Calculations on α-quartz-type BPO4 with the Bethe-Salpeter equation (on r2SCAN's bands) yield a BSE-calculated electron–hole binding energy of the lowest-lying spin-singlet exciton of 1.143 eV, an E(first non-dark singlet) − E(S_1) of 83 meV and an E(S_1) − E(T_1) of 418.4 meV.
Calculations on K2CdSiS4 (space group I-42m) with the Bethe-Salpeter equation (on r2SCAN's bands) yield a BSE-calculated electron–hole binding energy of the lowest-lying spin-singlet exciton of 0.789 eV, an energy of the first bright exciton relative to the lowest singlet exciton of 0.000 meV, a total oscillator strength per unit volume of the lowest-energy bright exciton of 0.57 per nm³, a polarization-maximized oscillator strength of the lowest bright excitonic transition of 0.9 per nm³ and an E(S_1) − E(T_1) of 404.6 meV.
Calculations on CaLaH5 (space group R3m) with the Bethe-Salpeter equation (on r2SCAN's bands) yield a BSE-calculated electron–hole binding energy of the lowest-lying spin-singlet exciton of 0.185 eV and an energy of the first bright exciton relative to the lowest singlet exciton of 0.000 meV.
Calculations on LiLu2SbO6 (space group P21/c) with the Bethe-Salpeter equation (on r2SCAN's bands) yield a BSE-calculated electron–hole binding energy of the lowest-lying spin-singlet exciton of 0.585 eV, an energy of the first bright exciton relative to the lowest singlet exciton of 363 meV, a total oscillator strength per unit volume of the lowest-energy bright exciton of 1.01 per nm³, a polarization-maximized oscillator strength of the lowest bright excitonic transition of 3.0 per nm³ and an E(S_1) − E(T_1) of 170.2 meV.